PtCrRhO₆ (platinum chromium rhodium oxide) (P3̄1c) was studied in r²SCAN, where its occupation n_5d per Pt atom equals 7.5, its occupied Pt 5d band center relative to the Fermi level equals -4.75 eV, its occupation n_3d per Cr atom equals 4.0, its occupied Cr 3d band center relative to the Fermi level equals -3.22 eV, its occupation n_4d per Rh atom equals 7.0 and its occupied Rh 4d band center relative to the Fermi level equals -3.49 eV.
Within r²SCAN, intermetallic VIr₃Al₂ (P4/mmm) is found to have a V 3d projected DOS at the Fermi level (states/eV per V atom) of 0.74, an Ir 5d projected DOS at the Fermi level (states/eV per Ir atom) of 0.22 and an Al 3p projected DOS at the Fermi level (states/eV per Al atom) of 0.073.
Ce₂O(PO₄)₂ (Cmce) was studied in r²SCAN, where its formation energy per atom equals -3.04 eV/atom.
BaGaAl3 (I4mm) was studied in r²SCAN, where its mean atomic volume equals 23.0 Å^3/atom.